Relaxed structures from a DFT study of the gas-phase ligand exchange Nb(CH3)3F2 + Al(CH3)3 → Nb(CH3)4F + Al(CH3)2F

They can include metastable forms and fragments. Learned potentials proposed many of the starting structures.

A free molecule (4 C, 1 F, 12 H and 1 Nb atoms, singlet), relaxed in ωB97X-D3(BJ):
18
pbc="F F F"
Nb -0.635 -0.152 0.38
C 0.998 -1.491 0.851
H 0.682 -2.528 0.641
H 1.913 -1.284 0.274
H 1.238 -1.417 1.925
C -0.813 1.535 -0.961
H -1.119 2.422 -0.379
H -1.597 1.33 -1.71
H 0.122 1.774 -1.491
C 0.671 1.239 1.399
H 0.144 2.197 1.549
H 1.608 1.438 0.857
H 0.924 0.829 2.392
C -0.486 -1.195 -1.51
H 0.426 -0.95 -2.075
H -0.505 -2.284 -1.332
H -1.361 -0.934 -2.13
F -2.21 -0.53 1.321

The products' complex (1 Al, 6 C, 2 F, 18 H and 1 Nb atoms, singlet), relaxed in ωB97X-D3(BJ):
28
pbc="F F F"
Nb -0.53 0.125 -0.648
C 0.406 0.762 -2.486
H 1.151 -0.002 -2.767
H -0.307 0.876 -3.317
H 0.932 1.716 -2.33
C -0.893 -1.604 -1.887
H 0.09 -1.966 -2.236
H -1.521 -1.396 -2.768
H -1.361 -2.402 -1.291
C -1.286 2.144 -0.747
H -2.054 2.294 -1.521
H -1.734 2.368 0.238
H -0.459 2.85 -0.915
F 1.164 0.868 0.423
F 0.022 -1.176 0.949
Al 1.443 -0.358 1.73
C 0.887 0.388 3.435
H 1.621 1.114 3.822
H -0.081 0.912 3.36
H 0.775 -0.395 4.205
C -2.608 -0.216 -0.174
H -3.288 0.032 -1.004
H -2.865 0.42 0.69
H -2.762 -1.267 0.115
C 3.058 -1.363 1.34
H 3.967 -0.776 1.558
H 3.112 -1.665 0.281
H 3.12 -2.284 1.945

The reactants' complex (1 Al, 6 C, 2 F, 18 H and 1 Nb atoms, singlet), relaxed in ωB97X-D3(BJ):
28
pbc="F F F"
Nb -0.492 1.074 -1.408
C 1.608 1.325 -1.413
H 1.793 2.401 -1.588
H 2.055 1.023 -0.454
H 2.063 0.748 -2.234
C -1.681 2.697 -0.757
H -1.971 3.355 -1.591
H -2.586 2.29 -0.271
H -1.112 3.273 -0.006
C -1.467 -0.733 -1.907
H -2.387 -0.466 -2.456
H -0.821 -1.343 -2.56
H -1.721 -1.309 -1.005
F -0.564 1.622 -3.183
F -0.435 0.54 0.49
Al 0.424 -0.975 1.411
C -1.145 -1.724 2.33
H -1.574 -1.026 3.07
H -1.955 -1.996 1.629
H -0.886 -2.648 2.878
C 1.774 0.006 2.457
H 2.539 0.507 1.837
H 2.321 -0.681 3.127
H 1.318 0.778 3.102
C 1.098 -2.003 -0.147
H 1.953 -2.614 0.199
H 0.356 -2.71 -0.556
H 1.492 -1.414 -0.994

An intermediate (1 Al, 6 C, 2 F, 18 H and 1 Nb atoms, singlet), relaxed in ωB97X-D3(BJ):
28
pbc="F F F"
Nb 0.668 1.141 -0.755
C 2.804 1.244 -0.641
H 3.186 2.103 -1.216
H 3.119 1.341 0.413
H 3.246 0.314 -1.037
C -0.164 2.287 0.852
H 0.64 3.036 0.996
H -1.108 2.812 0.651
H -0.267 1.69 1.771
C 0.12 -0.062 -2.441
H -0.793 0.227 -2.979
H 0.994 0.113 -3.099
H 0.071 -1.13 -2.185
F 0.539 2.642 -1.838
F 1.144 -0.489 0.445
Al -0.495 -1.192 0.804
C -0.585 -2.971 -0.007
H -0.323 -3.01 -1.077
H 0.089 -3.67 0.517
H -1.604 -3.387 0.089
C -1.643 0.16 -0.255
H -2.285 0.424 0.606
H -2.161 -0.615 -0.849
H -1.697 1.052 -0.897
C -0.818 -1.024 2.727
H -1.855 -1.315 2.972
H -0.16 -1.708 3.292
H -0.663 -0.014 3.138
